Q: What does r2SCAN+rVV10 give for hexagonal Zr$_5$Al$_3$C(10-10) on top of rhombohedral AgScO$_2$(0001)?
A: The shortest interfacial contact distance is 1.80 Å and the interface dipole potential step ΔV is 2.61 eV.